At the r²SCAN level, monoclinic TiNb2C3 (titanium niobium carbide) [C2/m] shows an elastic stiffness C44 of 228 GPa, an elastic stiffness C55 of 229 GPa, an elastic stiffness C66 of 210 GPa, an elastic stiffness C15 of -31.2 GPa, an elastic stiffness C25 of 31.1 GPa and an elastic stiffness C35 of -0.9 GPa.
At the r²SCAN level, orthorhombic Ca-Mg-Rh compound CaMg5Rh2 [Immm] shows an elastic stiffness C11 of 79.1 GPa, an elastic stiffness C12 of 37.2 GPa, an elastic stiffness C13 of 36.8 GPa, an elastic stiffness C22 of 110 GPa, an elastic stiffness C23 of 30.1 GPa and an elastic stiffness C33 of 65.4 GPa.
At the r²SCAN level, monoclinic Pu2F5 (plutonium fluoride) [C2/c] shows an elastic stiffness C46 of 11.8 GPa.
According to r²SCAN, tetragonal La-Ag-Al compound LaAg2Al2 [P4/nmm] has an elastic stiffness C11 of 132 GPa, an elastic stiffness C12 of 45.0 GPa, an elastic stiffness C13 of 70.1 GPa, an elastic stiffness C33 of 109 GPa, an elastic stiffness C44 of 44.0 GPa and an elastic stiffness C66 of 28.9 GPa.
According to r²SCAN, orthorhombic Hf-Ga-Al compound Hf2Ga2Al [Fdd2] has an elastic stiffness C44 of 77.4 GPa, an elastic stiffness C55 of 86.2 GPa and an elastic stiffness C66 of 69.3 GPa.
According to r²SCAN, monoclinic BaCaCuO3 (barium calcium copper oxide) [C2/m] has an elastic stiffness C44 of 43.6 GPa, an elastic stiffness C55 of 46.1 GPa, an elastic stiffness C66 of 67.5 GPa, an elastic stiffness C15 of 16.1 GPa, an elastic stiffness C25 of 7.1 GPa and an elastic stiffness C35 of -1.8 GPa.
At the r²SCAN+rVV10 level, monoclinic C10H18O6 [P21/c] shows an elastic stiffness C46 of -2.2 GPa.
According to r²SCAN+U, monoclinic ErNiO3 (erbium nickelate) [P21/c] has an elastic stiffness C11 of 293 GPa, an elastic stiffness C12 of 161 GPa, an elastic stiffness C13 of 130 GPa, an elastic stiffness C22 of 304 GPa, an elastic stiffness C23 of 148 GPa and an elastic stiffness C33 of 331 GPa.
According to r²SCAN, orthorhombic Ba3Ga2Ge2 (barium gallium germanide) [Immm] has an elastic stiffness C44 of 21.5 GPa, an elastic stiffness C55 of 15.0 GPa and an elastic stiffness C66 of 34.5 GPa.
According to r²SCAN, cubic Zr3CoAl2C (zirconium cobalt aluminum carbide) [Fd-3m] has an elastic stiffness C11 of 297 GPa, an elastic stiffness C12 of 92.0 GPa and an elastic stiffness C44 of 107 GPa.
At the r²SCAN+rVV10 level, tetragonal Rb2CdSnTe4 (rubidium cadmium tin telluride) [I-42m] shows an elastic stiffness C11 of 34.1 GPa, an elastic stiffness C12 of 12.1 GPa, an elastic stiffness C13 of 10.2 GPa, an elastic stiffness C33 of 51.1 GPa, an elastic stiffness C44 of 11.5 GPa and an elastic stiffness C66 of 10.8 GPa.
At the r²SCAN+rVV10 level, triclinic H6IrNa2O6 [P-1] shows an elastic stiffness C11 of 65.4 GPa, an elastic stiffness C12 of 24.5 GPa, an elastic stiffness C13 of 21.6 GPa, an elastic stiffness C22 of 65.4 GPa, an elastic stiffness C23 of 25.1 GPa and an elastic stiffness C33 of 68.8 GPa.